crystal  space group  system  theory  remark  ¹⁷O isotropic hyperfine coupling constant [MHz]  ¹⁷O dipolar hyperfine coupling T (A∥ = a_iso + 2T) [MHz]
alpha-Al2O3  R-3c  F–Y defect pair (F_O–Y_Al), charge 0, spin 1/2, about C1 symmetry, nucleus: O with 4 Al at 1.87 to 2.07 Å, 2.97 Å from the atom with the most spin  r²SCAN on HSE06 geometries  this charge is never the stable one; in a test radical the isotropic part was over 25% off the all-electron value  -68.0  -4.59